{"compound": "monoclinic MnO₆Y₂Zn", "space_group": "C2/m, no. 12", "system": "spins alternating (010) planes", "method": "hybrid DFT (HSE06)", "net magnetization [μ_B/atom]": 0.00}
{"compound": "tetragonal AgCuHg₅", "space_group": "I4mm, no. 107", "method": "DFT (PBEsol)", "formation energy per atom [eV/atom]": 0.08}
{"compound": "monoclinic C₄NbW₂Zr", "space_group": "C2/m, no. 12", "system": "+2.4% biaxial strain in the (001) plane, other dimensions held", "method": "DFT (PBEsol)", "density of states N(E) averaged over approximately E_F ± 0.2 eV [states/eV per atom]": 0.302, "strain energy per atom [meV/atom]": 30.38, "mean in-plane stress (negative in compression) [GPa]": 17.58}
{"compound": "tetragonal GeTe₂ (germanium ditelluride)", "space_group": "P4₁2₁2, no. 92", "method": "hybrid DFT (HSE06)", "m_e* [m_e]": 0.54}
{"compound": "Cs2CdSbH", "space_group": "P21/m", "method": "TASK", "onset of the high-absorption region (α ≥ 10/μm) [eV]": 2.751, "589 nm reflectivity [%]": 16.72, "real refractive index (589 nm)": 2.384, "extinction coefficient κ (λ = 589 nm)": 0.000, "real refractive index (193 nm)": 1.308, "extinction coefficient κ (λ = 193 nm)": 1.154}
{"compound": "rhombohedral MoO₃Zn", "space_group": "R3̄, no. 148", "method": "DFT (PBEsol)", "formation energy per atom [eV/atom]": -1.67}
{"compound": "Fe6BN2", "space_group": "P-31m", "system": "at 15 GPa", "method": "hybrid DFT (HSE06)", "net magnetization [μ_B/atom]": 1.76}
{"compound": "monoclinic Pb₂SSe₇Sn₆", "space_group": "Cm, no. 8", "system": "+2% biaxial strain in the (010) plane, other dimensions held", "method": "hybrid DFT (HSE06)", "calculated bandgap energy [eV]": 0.94}